{"formula": "amorphous gallium zinc oxide with an atomic Ga:Zn ratio of 1:2", "case": "O atom (bonded to 2 Ga and 1 Zn; 3.85 Å from the defect) at interstitial H (charge -1; as H on metal; nearest metals Zn at 1.6 Å, Zn at 1.7 Å, Zn at 2.0 Å, Zn at 2.7 Å and Zn at 3.4 Å)", "xc": "LAK on r2SCAN geometries", "remark": "such values missed their lab check; a learned potential made the glass; usually not the lowest form at this charge", "C_Q(¹⁷O) [MHz]": 5.36}
{"formula": "a-In–Ga–Zn–O with cation ratio In:Ga:Zn = 2:3:1", "case": "O atom (bonded to 1 In, 1 Ga and 2 Zn; 3.95 Å from the defect) at an O vacancy with one H 2.5 Å away (charge -1; as H on metal; the missing O was bonded to 2 Ga and 1 Zn; the metals nearest to the vacant site are Ga at 1.4 Å, Zn at 1.6 Å, Ga at 2.9 Å, Ga at 3.4 Å and Zn at 3.4 Å)", "xc": "LAK on r2SCAN geometries", "remark": "such values missed their lab check; a learned potential made the glass; metals trap two of the electrons, and in HSE06 such forms are almost never as stable as charge +1", "C_Q(¹⁷O) [MHz]": -3.11}
{"formula": "amorphous-phase Ga₂O₃", "case": "O atom (bonded to 3 Ga; 3.11 Å from the defect) at an O vacancy holding one H (charge +1; as H on metal; the missing O was bonded to 3 Ga; nearest metals Ga at 1.9 Å, Ga at 2.2 Å, Ga at 2.6 Å, Ga at 2.7 Å and Ga at 2.9 Å)", "xc": "LAK on r2SCAN geometries", "remark": "such values missed their lab check; a learned potential made the glass", "C_Q(¹⁷O) [MHz]": 4.78}
{"formula": "amorphous indium gallium oxide with an atomic In:Ga ratio of 1:1", "case": "O atom (bonded to 1 In and 2 Ga; 3.70 Å from the defect) at an O vacancy (charge 0; the missing O was bonded to 3 In and 1 Ga; nearest metals In at 1.7 Å, Ga at 1.8 Å, In at 2.2 Å, In at 2.6 Å and Ga at 3.0 Å)", "xc": "HSE06 on r2SCAN geometries", "remark": "such values missed their lab check; a learned potential made the glass", "C_Q(¹⁷O) [MHz]": 3.85}
{"formula": "a-In–Ga–Zn–O with cation ratio In:Ga:Zn = 2:1:3", "case": "O atom (bonded to 1 In and 3 Zn at 1.94 to 2.16 Å), defect-free, quenched sample 3", "xc": "HSE06 on r2SCAN geometries", "remark": "such values missed their lab check; a learned potential made the glass; the sign means little, as η is near 1", "C_Q(¹⁷O) [MHz]": 1.92}
{"formula": "a-In–Ga–Zn–O with cation ratio In:Ga:Zn = 2:1:1", "case": "O atom (neighbours In at 2.08 Å (which has 5 O), In at 2.10 Å (4 O), In at 2.27 Å (4 O), In at 2.30 Å (5 O); 2.69 Å from the defect) at an O vacancy (charge 0; the missing O was bonded to 3 In and 1 Zn; nearest metals Zn at 1.5 Å, In at 2.1 Å, In at 2.1 Å, In at 2.6 Å and In at 3.5 Å)", "xc": "r2SCAN meta-GGA", "remark": "such values missed their lab check; a learned potential made the glass; it may ionize in a larger cell; the sign means little, as η is near 1", "C_Q(¹⁷O) [MHz]": -2.21, "quadrupolar asymmetry": 1}
{"formula": "amorphous indium zinc oxide with an atomic In:Zn ratio of 1:5", "case": "O atom (bonded to 4 Zn at 1.92 to 2.06 Å), defect-free, quenched sample 6", "xc": "HSE06 on r2SCAN geometries", "remark": "such values missed their lab check; a learned potential made the glass; the sign means little, as η is near 1", "C_Q(¹⁷O) [MHz]": -2.32}
{"formula": "amorphous Ga-Zn oxide (Ga:Zn = 1:1)", "case": "O atom (bonded to 2 Ga and 1 Zn; 2.98 Å from the defect) at an O vacancy holding two H (charge +2; as one H on metal and a hydroxyl; the missing O was bonded to 2 Ga and 1 Zn; nearest metals Ga at 1.9 Å, Ga at 1.9 Å, Ga at 3.5 Å, Zn at 3.8 Å and Ga at 3.8 Å)", "xc": "HSE06 on r2SCAN geometries", "remark": "such values missed their lab check; a learned potential made the glass; includes a lasting rearrangement of the glass", "C_Q(¹⁷O) [MHz]": 4.54}
{"formula": "amorphous In-Zn oxide (In:Zn = 5:1)", "case": "O atom (bonded to 2 In and 2 Zn; 1.84 Å from the defect) at an O vacancy holding two H (charge +2; as one H on metal and a hydroxyl; the missing O was bonded to 2 In and 1 Zn; nearest metals Zn at 1.8 Å, In at 2.2 Å, In at 2.5 Å, In at 3.4 Å and In at 3.4 Å)", "xc": "r2SCAN meta-GGA", "remark": "such values missed their lab check; a learned potential made the glass", "C_Q(¹⁷O) [MHz]": 3.19, "quadrupolar asymmetry": 0.26}
{"formula": "amorphous indium zinc oxide with an atomic In:Zn ratio of 2:1", "case": "O atom (bonded to 4 In at 2.06 to 2.25 Å), defect-free, quenched sample 4", "xc": "HSE06 on r2SCAN geometries", "remark": "such values missed their lab check; a learned potential made the glass; the sign means little, as η is near 1", "C_Q(¹⁷O) [MHz]": 2.59}
{"formula": "amorphous Ga-Zn oxide (Ga:Zn = 1:5)", "case": "O atom (bonded to 1 Ga and 3 Zn; 3.79 Å from the defect) at an O vacancy (charge +2; the missing O was bonded to 4 Zn; nearest metals Zn at 1.9 Å, Zn at 2.0 Å, Zn at 2.3 Å, Zn at 2.4 Å and Ga at 2.9 Å)", "xc": "LAK on r2SCAN geometries", "remark": "such values missed their lab check; a learned potential made the glass", "C_Q(¹⁷O) [MHz]": -2.62}
{"formula": "amorphous gallium zinc oxide with an atomic Ga:Zn ratio of 5:1", "case": "O atom (bonded to 3 Ga; 2.73 Å from the defect) at an O vacancy holding one H (charge +1; as H on metal; the missing O was bonded to 3 Ga; nearest metals Ga at 1.6 Å, Ga at 1.9 Å, Ga at 3.0 Å, Ga at 3.2 Å and Ga at 3.6 Å)", "xc": "r2SCAN meta-GGA", "remark": "such values missed their lab check; a learned potential made the glass; includes a lasting rearrangement of the glass", "C_Q(¹⁷O) [MHz]": 6.11, "quadrupolar asymmetry": 0.47}
{"formula": "amorphous indium gallium oxide with an atomic In:Ga ratio of 1:5", "case": "O atom (bonded to 2 In and 1 Ga; 3.89 Å from the defect) at interstitial H (charge +1; as a hydroxyl; nearest metals Ga at 2.4 Å, Ga at 2.5 Å, Ga at 2.6 Å, Ga at 2.8 Å and Ga at 3.1 Å)", "xc": "r2SCAN meta-GGA", "remark": "such values missed their lab check; a learned potential made the glass; includes a lasting rearrangement of the glass", "C_Q(¹⁷O) [MHz]": 5.09, "quadrupolar asymmetry": 0.79}
{"formula": "a-In–Ga–Zn–O with cation ratio In:Ga:Zn = 1:1:4", "case": "O atom (neighbours Ga at 1.91 Å (which has 4 O), Ga at 1.94 Å (4 O), Zn at 2.04 Å (4 O), In at 2.28 Å (5 O); 3.13 Å from the defect) at an O vacancy holding one H (charge +1; as H on metal; the missing O was bonded to 2 In and 2 Zn; nearest metals In at 1.9 Å, Zn at 2.0 Å, Zn at 2.2 Å, In at 3.0 Å and Ga at 3.0 Å)", "xc": "LAK on r2SCAN geometries", "remark": "such values missed their lab check; a learned potential made the glass", "C_Q(¹⁷O) [MHz]": -2.52, "quadrupolar asymmetry": 0.64}
{"formula": "amorphous In-Zn oxide (In:Zn = 1:3)", "case": "O atom (bonded to 1 In and 3 Zn at 1.89 to 2.10 Å), defect-free, quenched sample 7", "xc": "HSE06 on r2SCAN geometries", "remark": "such values missed their lab check; a learned potential made the glass", "C_Q(¹⁷O) [MHz]": -4.00}
{"formula": "amorphous indium gallium oxide with an atomic In:Ga ratio of 2:1", "case": "O atom (bonded to 3 In and 1 Ga; to 2 In and 1 Ga without the defect; 2.90 Å from the defect) at an O vacancy holding one H (charge +1; as H on metal; the missing O was bonded to 2 In and 2 Ga; nearest metals Ga at 1.8 Å, Ga at 2.6 Å, In at 2.7 Å, Ga at 3.5 Å and Ga at 3.5 Å)", "xc": "LAK on r2SCAN geometries", "remark": "such values missed their lab check; a learned potential made the glass; includes a lasting rearrangement of the glass", "C_Q(¹⁷O) [MHz]": 2.38}
{"formula": "a-In–Ga–Zn–O with cation ratio In:Ga:Zn = 3:1:1", "case": "O atom (of a hydroxyl; neighbours Zn at 2.01 Å (which has 4 O), In at 2.12 Å (4 O), Zn at 2.18 Å (5 O); H at 1.013 Å; 1.01 Å from the defect) at interstitial H (charge -1; as a hydroxyl; nearest metals In at 2.3 Å, Zn at 2.3 Å, Zn at 2.6 Å, In at 2.7 Å and In at 2.8 Å)", "xc": "LAK on r2SCAN geometries", "remark": "such values missed their lab check; a learned potential made the glass; it may ionize in a larger cell; metals trap two of the electrons, and in HSE06 such forms are almost never as stable as charge +1; the sign means little, as η is near 1", "C_Q(¹⁷O) [MHz]": -3.49, "quadrupolar asymmetry": 0.78}
{"formula": "a-In–Ga–Zn–O with cation ratio In:Ga:Zn = 1:3:6", "case": "O atom (bonded to 2 Ga and 1 Zn; 3.05 Å from the defect) at an O vacancy holding one H (charge -1; as H on metal; the missing O was bonded to 1 In, 1 Ga and 2 Zn; nearest metals Zn at 1.9 Å, Zn at 2.0 Å, Ga at 2.0 Å, In at 2.2 Å and Zn at 2.8 Å)", "xc": "LAK on r2SCAN geometries", "remark": "such values missed their lab check; a learned potential made the glass; it may ionize in a larger cell; metals trap two of the electrons, and in HSE06 such forms are almost never as stable as charge +1", "C_Q(¹⁷O) [MHz]": 5.07}
{"formula": "amorphous indium gallium oxide with an atomic In:Ga ratio of 1:2", "case": "O atom (neighbours Ga at 1.85 Å (which has 4 O), Ga at 1.93 Å (5 O), Ga at 1.93 Å (5 O); 3.09 Å from the defect) at an O vacancy (charge 0; the missing O was bonded to 3 Ga; nearest metals Ga at 1.6 Å, Ga at 1.7 Å, Ga at 2.3 Å, Ga at 2.9 Å and Ga at 3.1 Å)", "xc": "r2SCAN meta-GGA", "remark": "such values missed their lab check; a learned potential made the glass", "C_Q(¹⁷O) [MHz]": 5.41, "quadrupolar asymmetry": 0.79}
{"formula": "amorphous indium gallium oxide with an atomic In:Ga ratio of 3:1", "case": "O atom (bonded to 3 In and 1 Ga; 3.41 Å from the defect) at an O vacancy holding one H (charge +1; as H on metal; the missing O was bonded to 3 In and 1 Ga; nearest metals Ga at 2.0 Å, In at 2.1 Å, In at 2.2 Å, In at 2.4 Å and In at 3.6 Å)", "xc": "r2SCAN meta-GGA", "remark": "such values missed their lab check; a learned potential made the glass", "C_Q(¹⁷O) [MHz]": 2.68, "quadrupolar asymmetry": 0.33}
{"formula": "amorphous In-Ga-Zn oxide (In:Ga:Zn = 3:2:1)", "case": "O atom (bonded to 2 In and 2 Ga; 3.52 Å from the defect) at interstitial H (charge -1; as a hydroxyl; nearest metals Ga at 2.6 Å, In at 2.7 Å, In at 2.8 Å, In at 3.0 Å and In at 3.4 Å)", "xc": "HSE06 on r2SCAN geometries", "remark": "such values missed their lab check; a learned potential made the glass; it may ionize in a larger cell; metals trap two of the electrons, and in HSE06 such forms are almost never as stable as charge +1", "C_Q(¹⁷O) [MHz]": -2.37}
{"formula": "amorphous InGaZnO4 of low density (5.53 g/cm³)", "case": "O atom (neighbours Ga at 1.81 Å (which has 4 O), Ga at 1.83 Å (4 O), In at 2.26 Å (3 O); 2.77 Å from the defect) at an O vacancy with one H 2.5 Å away (charge -1; as H on metal; the missing O was bonded to 4 In; the metals nearest to the vacant site are In at 1.9 Å, In at 2.0 Å, In at 2.5 Å, In at 2.7 Å and Ga at 3.6 Å)", "xc": "LAK on r2SCAN geometries", "remark": "such values missed their lab check; a learned potential made the glass; metals trap two of the electrons, and in HSE06 such forms are almost never as stable as charge +1; includes a lasting rearrangement of the glass", "C_Q(¹⁷O) [MHz]": 5.32, "quadrupolar asymmetry": 0.44}
{"formula": "a-In–Ga–Zn–O with cation ratio In:Ga:Zn = 1:1:2", "case": "O atom (bonded to 1 In, 1 Ga and 1 Zn; 2.69 Å from the defect) at interstitial H (charge +1; as a hydroxyl; nearest metals Zn at 2.5 Å, Zn at 2.5 Å, In at 2.7 Å, In at 2.7 Å and In at 2.7 Å)", "xc": "LAK on r2SCAN geometries", "remark": "such values missed their lab check; a learned potential made the glass; includes a lasting rearrangement of the glass", "C_Q(¹⁷O) [MHz]": 4.06}
{"formula": "a-In–Ga–Zn–O with cation ratio In:Ga:Zn = 2:1:2", "case": "O atom (bonded to 2 In and 1 Ga; 3.08 Å from the defect) at an O vacancy holding two H (charge 0; as two H on metals; the missing O was bonded to 1 In, 1 Ga and 1 Zn; nearest metals Ga at 1.7 Å, Zn at 2.1 Å, In at 2.2 Å, Zn at 3.4 Å and Ga at 3.5 Å)", "xc": "LAK on r2SCAN geometries", "remark": "such values missed their lab check; a learned potential made the glass", "C_Q(¹⁷O) [MHz]": 4.04}